Computed values

According to HISS, the (100) facet of YTi2Co2 (space group I4/mmm) (slab thickness = 12.3 Å) has a density of states within about 0.2 eV of the Fermi energy of 0.622 states/eV per atom. According to optB86b-vdW, neutral N on the C site (N_C) in Hf2CN (space group R3m) (supercell size: 28 atoms) has a density of states within about 0.4 eV of the Fermi energy of 0.324 states/eV per atom. According to r²SCAN, MoSi2-type OsAl2 has a lattice parameter a of 3.156 angstrom, a c of 8.303 angstrom, a density of 9.806 g/cm3, a mean distance to the closest neighbouring atom of 2.603 angstrom and a minimum nearest-neighbour distance of 2.603 angstrom. In the lab, it shows a = 3.162, c = 8.302 Å (MoSi2 type). According to HSE, a Cl-for-S substitution (Cl_S) in TlCuS (space group P4/nmm) (1 out of 8) (remark: doubtful: it includes the strain energy of another functional's geometry) has a ΔE_sub of 0.3 eV. According to MACE-MPA-0 (machine-learned potential), Mg2AgAlS4 (space group I-42m) has a polycrystalline shear modulus in the Voigt-Reuss-Hill approximation of 18.40 GPa, a Young's modulus (Voigt–Reuss–Hill average) of 49.96 GPa, a C11 of 74.91 GPa, a C12 of 53.46 GPa, a C13 of 50.97 GPa and a C33 of 66.56 GPa. At the PBEsol+DMFT level, the (100) facet of HfCo4As2 (space group P42/mnm) (slab thickness = 3.5 Å) shows a largest long-lived d-shell local moment in the paramagnetic state of 1.065 μB, a maximum equal-time d-shell moment of 1.673 μB and a m*/m_band of 2.584. According to GGA-PBEsol, a Bi-for-Ta substitution (Bi_Ta) in A15 Ta3Sn (1 out of 24) has a ΔE_sub of 1.7 eV. At the HSE level, YFeF6 (space group C2/m) (remark: doubtful) shows a conduction-band effective mass of 6.14 m_0.